Simulation summary

Crystal; Method; Remark; Reaction energy (electronic) [eV]; ΔG at 200 °C with each gas at 1 bar [eV]; ΔG at 300 °C with each gas at 1 bar [eV]; ΔG at 400 °C with each gas at 1 bar [eV]
net reaction Mo(PF₃)₆(gas) + 12 NH₃(gas) → Mo(solid) + 6 N₂(gas) + 6 PH₃(gas) + 18 HF(gas); r²SCAN+rVV10//rev-vdW-DF2; this method missed its lab check, putting depositions too far uphill; 24.68; 10.09; 7.58; 5.06